Relaxed structures from a DFT study of these cases:
- a 2-atom Ti cluster on monolayer MoTe2
- a single Ti adatom on monolayer MoTe2
- a 3-atom Ti cluster on monolayer MoTe2
- a 4-atom Ti cluster on monolayer MoTe2
- a 5-atom Ti cluster on monolayer MoTe2
- a 6-atom Ti cluster on monolayer MoTe2

They can include metastable forms and reference structures, such as a clean host or a free molecule. Learned potentials proposed many of the starting structures, and made any amorphous part.

A slab (Mo16Te32Ti4, net moment 2 μB), relaxed in r2SCAN+rVV10:
52
Lattice="14.1584 0 0 7.0792 12.2615 0 0 0 22.1" pbc="T T F"
Te 5.318 1.018 1.944
Te 5.332 7.165 1.949
Te 8.839 1.013 1.969
Te 12.382 1.013 1.966
Te 3.531 4.082 2.015
Te 7.068 4.091 1.982
Te 10.611 4.09 1.962
Te 12.412 7.129 2.041
Te 8.862 7.158 1.979
Te 7.087 10.229 1.987
Te 10.628 10.229 1.976
Te 14.162 10.216 1.97
Te 17.695 10.21 1.969
Te 1.765 1.075 2.067
Te 14.167 4.074 2.119
Te 15.924 7.124 2.055
Mo 3.604 0.009 3.773
Mo 7.06 0 3.771
Mo 5.307 3.011 3.764
Mo 12.295 3.009 3.801
Mo 8.854 3.061 3.755
Mo 3.624 6.138 3.779
Mo 10.587 6.104 3.794
Mo 7.081 6.159 3.768
Mo 5.312 9.19 3.769
Mo 8.861 9.202 3.778
Mo 12.4 9.225 3.779
Mo 15.924 9.233 3.78
Mo 17.697 12.256 3.762
Mo 21.18 12.251 3.799
Mo 1.832 3.117 3.887
Mo 14.156 6.138 3.872
Te 8.838 1.018 5.55
Te 7.089 4.08 5.536
Te 1.779 0.949 5.565
Te 5.323 1.022 5.603
Te 12.34 0.981 5.606
Te 10.555 4.072 5.599
Te 5.36 7.182 5.585
Te 8.832 7.16 5.578
Te 12.302 7.206 5.579
Te 16.064 7.192 5.604
Te 7.075 10.199 5.575
Te 10.629 10.235 5.572
Te 14.16 10.232 5.584
Te 17.707 10.235 5.566
Te 13.953 3.981 5.742
Te 3.667 4.172 5.697
Ti 1.832 3.134 7.232
Ti 14.248 6.189 7.241
Ti 16.531 5.501 8.143
Ti 14.103 4.117 8.51

A slab (Mo16Te32Ti4, net moment 8 μB), relaxed in r2SCAN+rVV10:
52
Lattice="14.1584 0 0 7.0792 12.2615 0 0 0 22.1" pbc="T T F"
Te 1.767 1.02 2.029
Te 5.283 1.021 1.964
Te 8.876 1.022 1.965
Te 12.391 1.02 2.029
Te 3.526 4.064 1.964
Te 7.079 4.087 1.981
Te 10.633 4.064 1.964
Te 14.159 4.067 2
Te 5.322 7.176 1.965
Te 8.836 7.176 1.964
Te 12.388 7.152 2.03
Te 15.93 7.152 2.03
Te 7.079 10.221 2.029
Te 10.602 10.228 2
Te 14.159 10.219 2.03
Te 17.715 10.228 2.001
Mo 0 0 3.824
Mo 7.079 0.08 3.755
Mo 5.293 3.056 3.764
Mo 8.866 3.056 3.764
Mo 12.385 3.077 3.813
Mo 15.932 3.078 3.813
Mo 3.608 6.091 3.755
Mo 10.549 6.09 3.754
Mo 14.16 6.067 3.789
Mo 7.08 6.15 3.764
Mo 8.857 9.187 3.813
Mo 12.333 9.23 3.789
Mo 15.984 9.228 3.79
Mo 19.459 9.187 3.813
Mo 10.631 12.259 3.813
Mo 17.686 12.259 3.813
Te 7.079 4.087 5.54
Te 1.78 1.028 5.604
Te 12.379 1.028 5.604
Te 5.316 1.052 5.587
Te 8.843 1.052 5.587
Te 3.569 4.077 5.587
Te 10.59 4.077 5.587
Te 5.333 7.132 5.587
Te 8.826 7.132 5.587
Te 12.285 7.093 5.57
Te 16.033 7.092 5.574
Te 7.079 10.206 5.604
Te 14.158 10.338 5.574
Te 14.158 4.058 5.65
Te 10.594 10.232 5.651
Te 17.722 10.232 5.651
Ti 14.158 6.462 7.358
Ti 12.675 9.03 7.358
Ti 15.641 9.03 7.358
Ti 14.157 8.174 9.187

A slab (Mo16Te32Ti4, net moment 4 μB), relaxed in r2SCAN+rVV10:
52
Lattice="14.1584 0 0 7.0792 12.2615 0 0 0 22.1" pbc="T T F"
Te 5.291 1.028 1.945
Te 8.888 1.014 1.945
Te 10.636 4.014 1.905
Te 1.77 1.014 2.04
Te 12.392 1.01 2.045
Te 3.523 4.062 1.957
Te 7.097 4.083 1.966
Te 14.148 4.101 2.025
Te 5.33 7.182 1.951
Te 8.841 7.187 1.981
Te 15.924 7.154 2.02
Te 7.063 10.229 2.016
Te 14.19 10.254 1.986
Te 12.341 7.175 2.086
Te 10.631 10.208 2.055
Te 17.682 10.196 2.052
Mo 7.096 0.1 3.735
Mo 5.306 3.056 3.745
Mo 3.622 6.097 3.733
Mo 3.585 0.02 3.812
Mo 8.892 3.036 3.751
Mo 12.36 3.087 3.812
Mo 15.927 3.085 3.812
Mo 10.493 5.947 3.752
Mo 7.07 6.141 3.752
Mo 14.172 6.126 3.815
Mo 5.316 9.177 3.82
Mo 8.801 9.218 3.824
Mo 15.889 9.191 3.825
Mo 12.486 9.299 3.832
Mo 7.079 12.243 3.833
Mo 17.666 12.258 3.817
Te 7.092 4.081 5.52
Te 12.215 7.107 5.47
Te 1.791 1.027 5.597
Te 12.375 1.022 5.599
Te 5.332 1.074 5.582
Te 8.845 1.06 5.588
Te 10.578 4.021 5.633
Te 3.582 4.077 5.566
Te 14.146 4.091 5.631
Te 5.34 7.121 5.585
Te 8.812 7.131 5.57
Te 16.072 7.054 5.586
Te 7.058 10.215 5.641
Te 10.616 10.222 5.629
Te 17.68 10.194 5.638
Te 14.188 10.44 5.636
Ti 14.111 6.597 7.328
Ti 12.794 8.957 7.345
Ti 15.471 8.909 7.37
Ti 14.09 8.095 9.431

A slab (Mo16Te32Ti4, net moment 4 μB), relaxed in r2SCAN+rVV10:
52
Lattice="14.1584 0 0 7.0792 12.2615 0 0 0 22.1" pbc="T T F"
Te 3.644 4.119 1.799
Te 1.798 0.999 1.881
Te 7.097 4.065 1.946
Te 10.577 4.074 1.898
Te 14.111 4.068 1.86
Te 8.858 7.134 1.91
Te 15.93 7.149 1.919
Te 5.323 7.161 1.924
Te 12.375 7.155 1.935
Te 17.678 10.214 1.926
Te 5.263 0.983 2.011
Te 8.83 0.995 1.974
Te 12.416 0.966 1.989
Te 10.611 10.245 2.007
Te 14.154 10.21 1.951
Te 7.105 10.252 2.009
Mo 1.879 3.093 3.526
Mo 5.29 3.092 3.721
Mo 12.306 3.068 3.685
Mo 3.54 6.086 3.688
Mo 7.098 6.127 3.72
Mo 10.607 6.098 3.728
Mo 14.16 6.116 3.69
Mo 8.866 9.118 3.747
Mo 15.931 9.187 3.743
Mo 19.408 9.192 3.729
Mo 0.132 0.095 3.794
Mo 3.426 0.052 3.824
Mo 8.86 3.05 3.755
Mo 12.419 9.185 3.754
Mo 14.149 12.216 3.771
Mo 17.665 12.203 3.763
Te 14.195 4.006 5.391
Te 12.412 1.019 5.528
Te 3.525 4.05 5.516
Te 7.076 4.089 5.515
Te 5.289 7.123 5.496
Te 8.852 7.091 5.544
Te 12.407 7.108 5.511
Te 15.934 7.113 5.492
Te 7.09 10.175 5.467
Te 10.592 10.162 5.522
Te 8.837 1.002 5.554
Te 5.283 1.059 5.558
Te 10.621 4.076 5.556
Te 14.167 10.186 5.567
Te 17.685 10.184 5.566
Ti 1.762 1.684 5.698
Ti 3.135 0.111 7.046
Ti 0.345 0.047 7.063
Ti 13.512 2.507 7.593
Te 1.754 1.725 8.757

A slab (Mo16Te32Ti4, net moment 2.4 μB), relaxed in PBEsol:
52
Lattice="13.9651 0 0 6.9826 12.0942 0 0 0 21.7983" pbc="T T F"
Te 12.289 1.038 1.859
Te 8.704 1.067 1.89
Te 10.497 4.031 1.928
Te 13.987 4.018 1.925
Te 6.951 4.074 1.915
Te 12.233 7.037 1.933
Te 15.719 6.979 1.853
Te 5.215 7.05 1.912
Te 8.697 7.074 1.929
Te 6.975 10.099 1.914
Te 10.421 10.085 1.916
Te 13.903 10.072 1.89
Te 1.781 1 1.984
Te 3.514 4.007 1.989
Te 17.422 10.099 2.008
Te 5.331 0.952 2.092
Mo 10.514 0.273 3.683
Mo 12.264 2.992 3.738
Mo 8.679 3.087 3.711
Mo 14.02 6.023 3.739
Mo 6.957 6.07 3.749
Mo 10.451 6.057 3.711
Mo 17.439 6.087 3.749
Mo 15.494 8.893 3.68
Mo 5.342 9.007 3.731
Mo 12.14 9.086 3.712
Mo 20.914 12.091 3.748
Mo 15.693 3.03 3.771
Mo 5.304 3.064 3.792
Mo 8.695 9.082 3.75
Mo 10.469 12.017 3.792
Mo 14.187 11.967 3.782
Te 17.328 10.149 5.103
Te 5.365 0.933 5.542
Te 10.495 4.061 5.508
Te 12.204 7.021 5.503
Te 8.722 7.058 5.546
Te 1.752 1 5.559
Te 12.265 1.022 5.627
Te 8.821 1.24 5.644
Te 3.5 4.03 5.554
Te 13.956 4.036 5.572
Te 7.003 4.088 5.589
Te 5.201 7.033 5.621
Te 15.72 7.01 5.631
Te 13.815 9.881 5.645
Te 10.435 10.034 5.591
Te 6.98 10.122 5.621
Ti 18.73 9.335 7.176
Ti 14.638 11.708 7.222
Ti 16.003 9.433 7.276
Ti 17.288 11.67 7.266

A slab (Mo16Te32Ti4, net moment 3.1 μB), relaxed in rev-vdW-DF2:
52
Lattice="14.1524 0 0 7.0762 12.2564 0 0 0 22.0907" pbc="T T F"
Te 8.819 1.074 1.94
Te 12.443 1.051 1.913
Te 15.925 7.083 1.909
Te 14.094 10.209 1.942
Te 1.802 1.015 2.022
Te 3.56 4.062 2.025
Te 7.049 4.122 1.96
Te 10.631 4.084 1.973
Te 14.173 4.074 1.97
Te 5.287 7.141 1.952
Te 12.393 7.136 1.977
Te 8.816 7.167 1.973
Te 7.074 10.236 1.955
Te 10.568 10.22 1.959
Te 17.655 10.236 2.037
Te 5.404 0.965 2.138
Mo 10.643 0.256 3.738
Mo 15.719 9.036 3.737
Mo 12.424 3.039 3.788
Mo 5.366 3.109 3.838
Mo 8.796 3.121 3.763
Mo 15.909 3.07 3.817
Mo 7.049 6.148 3.795
Mo 10.593 6.137 3.761
Mo 14.198 6.104 3.788
Mo 17.677 6.161 3.797
Mo 5.412 9.128 3.769
Mo 8.816 9.206 3.796
Mo 12.306 9.21 3.765
Mo 14.379 12.127 3.846
Mo 10.603 12.182 3.839
Mo 21.2 12.255 3.797
Te 17.585 10.275 5.182
Te 1.776 1.017 5.616
Te 5.422 0.954 5.591
Te 3.545 4.083 5.613
Te 7.092 4.14 5.642
Te 10.633 4.117 5.564
Te 14.146 4.088 5.627
Te 12.365 7.117 5.56
Te 8.837 7.153 5.596
Te 10.574 10.174 5.646
Te 12.426 1.038 5.671
Te 8.941 1.241 5.723
Te 5.273 7.132 5.67
Te 15.929 7.106 5.674
Te 14.015 10.021 5.72
Te 7.071 10.252 5.668
Ti 18.985 9.458 7.297
Ti 14.897 11.826 7.344
Ti 16.239 9.57 7.384
Ti 17.519 11.803 7.379

A slab (Mo16Te32Ti4, net moment 7.5 μB), relaxed in PBEsol:
52
Lattice="13.9651 0 0 6.9826 12.0942 0 0 0 21.7983" pbc="T T F"
Te 5.21 1.006 1.888
Te 8.755 1.006 1.889
Te 3.477 4.009 1.888
Te 6.982 4.032 1.947
Te 10.488 4.009 1.888
Te 13.965 4.014 1.921
Te 5.249 7.079 1.888
Te 8.716 7.079 1.888
Te 10.459 10.087 1.921
Te 17.471 10.087 1.921
Te 1.752 1.011 1.984
Te 12.213 1.012 1.985
Te 12.218 7.054 1.985
Te 15.713 7.054 1.984
Te 6.983 10.071 1.985
Te 13.965 10.08 1.984
Mo 6.983 0.101 3.703
Mo 5.194 2.999 3.712
Mo 8.771 2.999 3.712
Mo 3.58 5.996 3.703
Mo 10.385 5.995 3.703
Mo 13.966 5.963 3.745
Mo 6.982 6.097 3.712
Mo 12.146 9.114 3.745
Mo 15.784 9.113 3.745
Mo 0 0 3.774
Mo 12.216 3.07 3.76
Mo 15.714 3.07 3.759
Mo 8.767 9.045 3.76
Mo 19.164 9.045 3.76
Mo 10.515 12.073 3.76
Mo 17.415 12.074 3.76
Te 1.768 1.021 5.544
Te 12.197 1.021 5.544
Te 6.982 4.031 5.472
Te 12.107 6.99 5.494
Te 15.824 6.99 5.496
Te 6.982 10.053 5.545
Te 13.965 10.209 5.496
Te 5.244 1.038 5.561
Te 8.721 1.038 5.561
Te 3.521 4.023 5.561
Te 10.444 4.023 5.561
Te 13.965 4.005 5.636
Te 5.259 7.034 5.561
Te 8.706 7.034 5.561
Te 10.451 10.092 5.636
Te 17.479 10.091 5.636
Ti 13.965 6.379 7.277
Ti 12.507 8.904 7.277
Ti 15.423 8.904 7.277
Ti 13.965 8.062 9.125

A slab (Mo16Te32Ti4, net moment 7.8 μB), relaxed in rev-vdW-DF2:
52
Lattice="14.1524 0 0 7.0762 12.2564 0 0 0 22.0907" pbc="T T F"
Te 5.281 1.02 1.939
Te 8.872 1.02 1.939
Te 3.524 4.063 1.939
Te 10.629 4.063 1.939
Te 5.319 7.173 1.939
Te 8.833 7.173 1.94
Te 1.772 1.023 2.024
Te 12.38 1.023 2.024
Te 7.076 4.085 1.985
Te 14.152 4.064 1.967
Te 12.382 7.149 2.023
Te 15.924 7.148 2.023
Te 7.076 10.21 2.024
Te 10.596 10.224 1.966
Te 14.153 10.216 2.023
Te 17.709 10.224 1.967
Mo 0 0 3.824
Mo 7.076 0.094 3.754
Mo 5.269 3.043 3.765
Mo 8.884 3.042 3.765
Mo 12.382 3.1 3.811
Mo 15.923 3.1 3.811
Mo 14.153 6.04 3.789
Mo 3.619 6.081 3.754
Mo 10.533 6.081 3.754
Mo 7.076 6.171 3.765
Mo 8.876 9.175 3.811
Mo 12.307 9.237 3.789
Mo 15.998 9.236 3.789
Mo 19.43 9.174 3.811
Mo 10.646 12.238 3.811
Mo 17.659 12.239 3.811
Te 7.076 4.085 5.539
Te 1.787 1.032 5.607
Te 5.313 1.05 5.613
Te 8.839 1.049 5.613
Te 12.365 1.032 5.607
Te 3.565 4.077 5.614
Te 10.587 4.077 5.614
Te 5.328 7.13 5.613
Te 8.824 7.13 5.613
Te 12.281 7.09 5.557
Te 16.024 7.09 5.558
Te 7.076 10.193 5.607
Te 14.153 10.332 5.558
Te 14.152 4.058 5.686
Te 10.591 10.227 5.687
Te 17.715 10.227 5.686
Ti 14.152 6.472 7.365
Ti 12.681 9.02 7.365
Ti 15.624 9.021 7.365
Ti 14.153 8.171 9.211

A slab (Mo16Te32Ti5, net moment 2 μB), relaxed in r2SCAN+rVV10:
53
Lattice="14.1584 0 0 7.0792 12.2615 0 0 0 22.1" pbc="T T F"
Te 5.319 1.017 1.939
Te 1.759 1.026 1.971
Te 8.867 1.008 1.959
Te 12.397 1.034 1.991
Te 3.528 4.092 1.97
Te 7.094 4.115 2.021
Te 10.63 4.095 1.959
Te 14.155 4.087 1.994
Te 5.32 7.147 2.046
Te 12.388 7.141 1.963
Te 15.922 7.14 1.99
Te 7.087 10.212 2.049
Te 10.606 10.193 2.021
Te 14.179 10.211 1.958
Te 17.719 10.207 1.984
Te 8.8 7.184 2.124
Mo 3.551 0.036 3.748
Mo 5.283 3.039 3.749
Mo 14.157 0.03 3.795
Mo 8.903 3.035 3.76
Mo 1.774 3.06 3.782
Mo 12.379 3.079 3.786
Mo 10.644 6.11 3.758
Mo 14.145 6.127 3.786
Mo 17.674 6.114 3.794
Mo 12.443 9.168 3.762
Mo 15.938 9.196 3.773
Mo 19.445 9.205 3.825
Mo 14.163 12.259 3.755
Mo 17.704 12.254 3.774
Mo 7.026 6.113 3.882
Mo 8.84 9.255 3.881
Te 7.101 3.943 5.533
Te 10.756 10.273 5.534
Te 1.787 1.02 5.577
Te 5.319 1.018 5.554
Te 8.86 0.997 5.56
Te 12.375 1.044 5.581
Te 3.547 4.07 5.576
Te 10.605 4.113 5.582
Te 14.165 4.08 5.574
Te 12.359 7.149 5.578
Te 5.217 7.178 5.624
Te 15.903 7.152 5.576
Te 14.187 10.222 5.561
Te 17.663 10.238 5.593
Te 7.007 10.283 5.622
Te 8.851 7.156 5.94
Ti 6.844 5.824 7.386
Ti 8.993 9.564 7.388
Ti 9.357 5.42 8.026
Ti 10.607 7.594 8.024
Ti 8.105 7.587 8.696

A slab (Mo16Te32Ti5, net moment 6 μB), relaxed in r2SCAN+rVV10:
53
Lattice="14.1584 0 0 7.0792 12.2615 0 0 0 22.1" pbc="T T F"
Te 5.415 1.079 1.785
Te 12.32 1.047 1.918
Te 8.857 1.031 1.969
Te 3.541 4.09 2
Te 7.057 4.122 2.028
Te 10.617 4.117 1.989
Te 14.162 4.073 1.996
Te 8.828 7.149 2.008
Te 12.394 7.126 1.974
Te 15.941 7.127 2.035
Te 5.304 7.167 2.034
Te 10.582 10.186 2.047
Te 14.183 10.217 1.958
Te 17.725 10.201 1.989
Te 1.761 0.994 2.061
Te 7.119 10.248 2.18
Mo 7.037 0.044 3.734
Mo 3.858 0.095 3.675
Mo 13.93 0.143 3.846
Mo 5.291 2.957 3.761
Mo 12.367 3.037 3.772
Mo 8.855 3.071 3.77
Mo 15.944 3.124 3.802
Mo 3.565 6.111 3.835
Mo 14.137 6.113 3.802
Mo 7.062 6.168 3.84
Mo 10.61 6.157 3.801
Mo 12.453 9.157 3.751
Mo 15.946 9.218 3.783
Mo 17.682 12.251 3.775
Mo 8.873 9.042 3.913
Mo 19.416 9.176 3.856
Te 1.903 0.885 5.326
Te 8.8 1.018 5.543
Te 7.05 4.047 5.547
Te 14.177 10.242 5.546
Te 10.736 10.295 5.502
Te 3.577 4.061 5.642
Te 10.61 4.096 5.561
Te 14.112 4.074 5.627
Te 12.395 7.167 5.594
Te 15.915 7.155 5.578
Te 17.655 10.232 5.618
Te 5.379 1.027 5.672
Te 12.159 1.112 5.653
Te 8.847 7.005 5.701
Te 5.293 7.15 5.657
Te 7.025 10.265 5.661
Ti 14.229 0.479 7.279
Ti 1.722 2.673 7.281
Ti 9.082 9.224 7.351
Ti 9.675 11.962 7.753
Ti 7.432 10.657 8.344

A slab (Mo16Te32Ti5, net moment 4 μB), relaxed in r2SCAN+rVV10:
53
Lattice="14.1584 0 0 7.0792 12.2615 0 0 0 22.1" pbc="T T F"
Te 8.777 7.187 1.911
Te 10.552 10.264 1.91
Te 1.763 1.038 2.012
Te 5.292 1.016 2.023
Te 8.839 1.027 1.997
Te 12.386 0.999 1.994
Te 14.174 4.03 1.963
Te 3.545 4.084 2.009
Te 7.076 4.104 2.022
Te 10.645 4.069 2.017
Te 5.294 7.15 2.013
Te 15.989 7.168 1.96
Te 7.074 10.221 2.029
Te 14.188 10.202 2.018
Te 17.717 10.231 1.995
Te 12.405 7.144 2.072
Mo 7.082 0.007 3.797
Mo 10.611 0.005 3.803
Mo 14.153 0.02 3.809
Mo 12.444 3.006 3.808
Mo 1.782 3.077 3.811
Mo 5.3 3.071 3.81
Mo 8.843 3.058 3.797
Mo 14.391 6.002 3.772
Mo 3.536 6.114 3.811
Mo 10.387 6.139 3.758
Mo 7.078 6.175 3.802
Mo 8.896 9.169 3.776
Mo 16.01 9.173 3.808
Mo 19.45 9.191 3.809
Mo 12.262 9.394 3.758
Mo 10.576 12.241 3.802
Te 12.422 7.134 5.207
Te 1.767 1.035 5.603
Te 5.296 1.015 5.585
Te 8.835 1.029 5.598
Te 12.381 0.99 5.616
Te 3.55 4.081 5.618
Te 7.078 4.101 5.586
Te 10.644 4.053 5.561
Te 5.298 7.148 5.603
Te 7.09 10.212 5.563
Te 14.201 10.211 5.56
Te 17.723 10.24 5.615
Te 14.162 4.024 5.671
Te 8.8 7.196 5.69
Te 15.988 7.182 5.675
Te 10.556 10.24 5.69
Ti 10.99 6.291 7.346
Ti 12.436 8.794 7.348
Ti 13.778 6.352 7.433
Ti 9.973 8.547 8.003
Ti 12.061 7.341 9.344

A slab (Mo16Te32Ti5, net moment 5.9 μB), relaxed in PBEsol:
53
Lattice="13.9651 0 0 6.9826 12.0942 0 0 0 21.7983" pbc="T T F"
Te 5.307 1.051 1.766
Te 8.735 1.007 1.911
Te 12.168 1.03 1.865
Te 3.48 4.033 1.935
Te 13.968 4.022 1.918
Te 10.474 4.06 1.93
Te 12.241 7.032 1.91
Te 5.22 7.073 1.946
Te 10.464 10.012 1.942
Te 13.986 10.069 1.905
Te 17.48 10.068 1.919
Te 1.739 0.992 2.013
Te 6.96 4.064 1.954
Te 15.716 7.031 1.968
Te 8.71 7.087 1.988
Te 7.016 10.099 2.088
Mo 10.743 12.09 3.625
Mo 6.934 0.028 3.685
Mo 5.211 2.94 3.711
Mo 8.726 3.025 3.716
Mo 12.223 3 3.717
Mo 10.498 6.078 3.745
Mo 12.266 9.03 3.714
Mo 15.733 9.09 3.728
Mo 17.454 12.081 3.724
Mo 13.768 0.103 3.785
Mo 15.702 3.107 3.756
Mo 3.514 6.034 3.768
Mo 13.944 6.017 3.751
Mo 6.931 6.082 3.771
Mo 19.151 9.048 3.79
Mo 8.785 9.031 3.863
Te 1.884 0.883 5.291
Te 8.68 0.997 5.5
Te 6.956 3.998 5.507
Te 10.464 4.036 5.513
Te 15.699 7.054 5.533
Te 13.994 10.095 5.512
Te 5.27 1.009 5.606
Te 12.022 1.092 5.609
Te 3.535 4.016 5.595
Te 13.892 4.015 5.625
Te 8.723 6.945 5.599
Te 5.214 7.058 5.612
Te 12.236 7.064 5.566
Te 6.907 10.129 5.622
Te 10.637 10.135 5.559
Te 17.421 10.092 5.577
Ti 14.085 0.521 7.248
Ti 1.704 2.654 7.192
Ti 8.915 9.087 7.265
Ti 9.541 11.805 7.664
Ti 7.346 10.488 8.239

A slab (Mo16Te32Ti5, net moment 6 μB), relaxed in rev-vdW-DF2:
53
Lattice="14.1524 0 0 7.0762 12.2564 0 0 0 22.0907" pbc="T T F"
Te 5.378 1.063 1.82
Te 12.326 1.048 1.905
Te 8.853 1.027 1.954
Te 3.527 4.085 1.98
Te 7.056 4.117 1.997
Te 10.612 4.113 1.972
Te 14.151 4.075 1.966
Te 12.401 7.126 1.959
Te 15.929 7.127 2.01
Te 5.292 7.163 1.99
Te 8.827 7.178 2.031
Te 10.61 10.149 1.985
Te 14.171 10.204 1.951
Te 17.713 10.206 1.965
Te 1.764 1.001 2.05
Te 7.112 10.239 2.138
Mo 7.041 0.03 3.737
Mo 10.88 12.247 3.679
Mo 13.947 0.118 3.833
Mo 5.284 2.99 3.765
Mo 12.379 3.042 3.769
Mo 8.844 3.068 3.769
Mo 15.912 3.141 3.8
Mo 3.56 6.112 3.818
Mo 10.632 6.15 3.796
Mo 14.135 6.101 3.799
Mo 7.028 6.158 3.821
Mo 12.427 9.153 3.765
Mo 15.941 9.21 3.778
Mo 19.407 9.165 3.835
Mo 17.685 12.251 3.774
Mo 8.913 9.149 3.911
Te 1.904 0.895 5.358
Te 5.354 1.023 5.649
Te 8.801 1.016 5.56
Te 7.051 4.056 5.569
Te 10.603 4.091 5.575
Te 15.912 7.148 5.589
Te 12.4 7.154 5.617
Te 14.181 10.23 5.566
Te 17.656 10.227 5.627
Te 10.769 10.27 5.624
Te 12.185 1.108 5.672
Te 3.571 4.065 5.65
Te 14.085 4.07 5.675
Te 8.839 7.042 5.656
Te 5.284 7.15 5.665
Te 7.005 10.264 5.668
Ti 14.271 0.512 7.328
Ti 1.701 2.666 7.292
Ti 9.023 9.212 7.356
Ti 9.597 11.934 7.786
Ti 7.395 10.591 8.331

A slab (Mo16Te32Ti5, net moment 2 μB), relaxed in PBEsol:
53
Lattice="13.9651 0 0 6.9826 12.0942 0 0 0 21.7983" pbc="T T F"
Te 5.218 1.008 1.946
Te 8.721 1.012 1.913
Te 12.224 1.003 1.945
Te 3.491 4.032 1.92
Te 6.974 4.047 1.945
Te 10.479 4.026 1.938
Te 13.975 3.994 1.872
Te 8.702 7.073 1.893
Te 15.748 7.065 1.871
Te 10.445 10.092 1.894
Te 13.972 10.077 1.938
Te 17.462 10.077 1.946
Te 1.759 1.02 1.96
Te 5.234 7.037 1.961
Te 12.216 7.057 2.025
Te 6.998 10.07 1.968
Mo 6.986 0.017 3.728
Mo 10.453 0.013 3.741
Mo 5.218 3.035 3.747
Mo 8.714 3.012 3.728
Mo 12.263 3.036 3.743
Mo 15.712 3.071 3.74
Mo 10.317 6.022 3.742
Mo 14.135 5.95 3.687
Mo 17.415 6.023 3.74
Mo 15.721 9.025 3.743
Mo 12.163 9.219 3.742
Mo 0.007 0.012 3.751
Mo 7.011 6.064 3.753
Mo 8.784 9.038 3.755
Mo 5.231 9.059 3.751
Mo 10.473 12.062 3.753
Te 12.279 7.02 5.281
Te 1.755 1.038 5.539
Te 5.236 1.01 5.546
Te 12.218 1 5.541
Te 6.98 4.031 5.546
Te 10.479 3.97 5.544
Te 5.215 7.031 5.538
Te 6.987 10.076 5.534
Te 14.021 10.105 5.544
Te 17.462 10.083 5.54
Te 8.713 1.017 5.551
Te 3.489 4.033 5.571
Te 13.953 4.031 5.618
Te 15.705 7.066 5.619
Te 8.693 7.092 5.669
Te 10.425 10.09 5.669
Ti 10.779 6.17 7.288
Ti 12.267 8.744 7.288
Ti 13.518 6.305 7.472
Ti 9.943 8.37 8.148
Ti 11.859 7.263 9.306

A slab (Mo16Te32Ti5, net moment 2 μB), relaxed in rev-vdW-DF2:
53
Lattice="14.1524 0 0 7.0762 12.2564 0 0 0 22.0907" pbc="T T F"
Te 14.162 4.044 1.917
Te 8.819 7.167 1.944
Te 15.961 7.16 1.925
Te 10.583 10.231 1.937
Te 1.78 1.03 2.002
Te 5.293 1.021 1.99
Te 8.838 1.023 1.963
Te 12.386 1.018 1.994
Te 3.539 4.084 1.966
Te 7.069 4.098 1.994
Te 10.617 4.077 1.981
Te 5.305 7.137 1.999
Te 12.381 7.154 2.047
Te 7.088 10.207 2.012
Te 14.159 10.213 1.986
Te 17.696 10.214 1.99
Mo 14.307 6.03 3.729
Mo 0.006 0.011 3.803
Mo 7.078 0.018 3.783
Mo 10.594 0.009 3.795
Mo 5.287 3.072 3.798
Mo 8.835 3.05 3.782
Mo 12.423 3.081 3.795
Mo 15.923 3.105 3.79
Mo 7.095 6.146 3.802
Mo 10.475 6.104 3.785
Mo 17.664 6.105 3.79
Mo 8.899 9.167 3.804
Mo 15.935 9.155 3.796
Mo 19.451 9.181 3.803
Mo 12.321 9.331 3.785
Mo 10.614 12.228 3.801
Te 12.447 7.117 5.354
Te 1.778 1.048 5.598
Te 5.305 1.024 5.606
Te 8.831 1.028 5.612
Te 12.382 1.017 5.599
Te 10.617 4.035 5.604
Te 3.537 4.086 5.626
Te 7.073 4.085 5.601
Te 5.289 7.13 5.602
Te 7.079 10.212 5.592
Te 14.196 10.234 5.601
Te 17.696 10.218 5.604
Te 14.145 4.088 5.668
Te 8.817 7.182 5.711
Te 15.916 7.152 5.658
Te 10.568 10.226 5.719
Ti 10.926 6.271 7.383
Ti 12.408 8.855 7.384
Ti 13.682 6.404 7.58
Ti 10.079 8.467 8.262
Ti 12.016 7.361 9.416

A slab (Mo16Te32Ti6, net moment 4 μB), relaxed in r2SCAN+rVV10:
54
Lattice="14.1584 0 0 7.0792 12.2615 0 0 0 22.1" pbc="T T F"
Te 1.751 1.04 1.943
Te 3.478 4.139 1.928
Te 7.119 4.089 1.925
Te 5.325 1.033 2.035
Te 8.853 1.024 2.011
Te 12.385 1.03 1.968
Te 10.651 4.105 1.974
Te 14.169 4.097 2.027
Te 8.829 7.125 2.008
Te 12.397 7.156 2.019
Te 7.083 10.213 1.995
Te 10.618 10.161 1.957
Te 14.155 10.222 2.017
Te 17.686 10.222 1.973
Te 5.285 7.129 2.057
Te 15.956 7.162 2.096
Mo 5.27 3.249 3.693
Mo 10.518 12.187 3.722
Mo 14.157 0.027 3.764
Mo 1.809 3.044 3.799
Mo 8.883 3.104 3.762
Mo 12.382 3.05 3.793
Mo 7.08 6.05 3.787
Mo 10.622 6.12 3.8
Mo 14.129 6.127 3.828
Mo 8.859 9.18 3.791
Mo 12.372 9.206 3.816
Mo 15.943 9.278 3.831
Mo 19.438 9.253 3.784
Mo 14.219 12.217 3.833
Mo 17.733 12.241 3.778
Mo 3.557 6.041 3.859
Te 5.208 1.109 5.388
Te 1.773 0.993 5.583
Te 12.408 1.018 5.584
Te 8.933 1.087 5.571
Te 7.062 3.983 5.634
Te 10.631 4.091 5.593
Te 14.171 4.06 5.591
Te 8.833 7.125 5.588
Te 12.36 7.149 5.61
Te 5.383 7.228 5.603
Te 15.906 7.18 5.585
Te 7.089 10.244 5.56
Te 10.597 10.224 5.601
Te 17.712 10.255 5.63
Te 14.126 10.203 5.666
Te 3.563 3.925 5.759
Ti 6.997 0.262 7.32
Ti 3.682 6.126 7.304
Ti 6.229 5.668 7.809
Ti 4.755 1.37 8
Ti 6.767 2.892 8.173
Ti 4.458 3.896 8.39
